Simulation summary

With r²SCAN, we obtain for Pt substituting for Ag in chalcopyrite AgGaS2 (I-42d) (25% Pt) a cell spin magnetic moment of 1 Bohr magnetons and a largest atomic spin magnetic moment of 0.533 Bohr magnetons.

With r²SCAN, we obtain for Hg incorporated on the Na sublattice (Hg$_{\mathrm{Na}}$) (7-fold site) in Na$_{3}$VF$_{6}$ (sodium hexafluorovanadate(III)) (P2$_{1}$/c, #14) (8.33% Hg) a cell spin magnetic moment of 7 Bohr magnetons and a largest atomic spin magnetic moment of 1.494 Bohr magnetons.

Calculations on P incorporated on the N sublattice (PN) in MnN (manganese mononitride) (I4/mmm, #139) (1 in 16) with GGA-PBEsol (remark: doubtful) yield a cell spin magnetic moment of 0.185 Bohr magnetons.

Calculations on Sn incorporated on the P sublattice (SnP) in MgMn$_{2}$P$_{2}$O$_{8}$F$_{2}$ (P$\bar{1}$, #2) (1 in 4) with r²SCAN yield a cell spin magnetic moment of 1 Bohr magnetons and a largest atomic spin magnetic moment of 3.373 Bohr magnetons.